Simulation summary

Within PBEsol+DMFT, V<sub>5</sub>Se<sub>2</sub> (space group I4/mmm) is found to have a maximum dynamically screened moment of a d shell in the paramagnetic state of 0.277 Bohr magnetons, a maximum instantaneous local moment of a d shell of 1.904 Bohr magnetons and a m*/m<sub>band</sub> of 1.311. Within PBEsol+DMFT, W<sub>2</sub>TiS<sub>2</sub>Se<sub>4</sub> (space group P3m1) is found to have a maximum dynamically screened moment of a d shell in the paramagnetic state of 0.078 Bohr magnetons, a maximum instantaneous local moment of a d shell of 1.462 Bohr magnetons and a m*/m<sub>band</sub> of 1.078. Fe<sub>6</sub>Si (space group R-3m) (at 7.5 GPa) was studied in PBEsol+DMFT, where its maximum dynamically screened moment of a d shell in the paramagnetic state equals 1.984 Bohr magnetons and its maximum instantaneous local moment of a d shell equals 2.402 Bohr magnetons. Within PBEsol+DMFT, Hf<sub>4</sub>Nb<sub>4</sub>Mo (space group I4/mmm) (on the lattice of Ta4Nb4Mo) is found to have a maximum dynamically screened moment of a d shell in the paramagnetic state of 0.144 Bohr magnetons, a maximum instantaneous local moment of a d shell of 1.739 Bohr magnetons and a m*/m<sub>band</sub> of 1.071. Within PBEsol+DMFT, Fe<sub>11</sub>Si (space group Cmmm) is found to have a maximum dynamically screened moment of a d shell in the paramagnetic state of 2.178 Bohr magnetons and a maximum instantaneous local moment of a d shell of 2.529 Bohr magnetons. Within PBEsol+DMFT, W2TiSe6 (space group P-6m2) is found to have a maximum dynamically screened moment of a d shell in the paramagnetic state of 0.000 Bohr magnetons, a maximum instantaneous local moment of a d shell of 1.490 Bohr magnetons and a m*/m<sub>band</sub> of 1.068. Within PBEsol+DMFT, Cu<sub>6</sub>Fe<sub>2</sub>GeS<sub>8</sub> (space group P-4m2) (remark: not the ground state) is found to have a maximum dynamically screened moment of a d shell in the paramagnetic state of 2.773 Bohr magnetons and a maximum instantaneous local moment of a d shell of 2.958 Bohr magnetons. Within PBEsol+DMFT, FePtNi<sub>4</sub> (space group C2/m) (+3.6% shear strain between [001] and [010]) is found to have a maximum dynamically screened moment of a d shell in the paramagnetic state of 2.588 Bohr magnetons and a maximum instantaneous local moment of a d shell of 2.803 Bohr magnetons.